First-principles data

HSE06 run on interstitial O in a stack of amorphous HfO2 and amorphous SiO2 between TiN(001) electrodes with 1.7 more O per nm², 4.2 Å from the electrode's outer plane at interface 1 (with the amorphous HfO2), in the amorphous HfO2, 8.6×10¹³ per cm² (remark: one site in one model; the defect moves or rebonds away from this site) finished: number of Bader electrons that the electrode gains from the defect = -0.91, length of the O atom's shortest bond, to Hf = 2.010 Å, Bader charge of the O atom = -1.31 e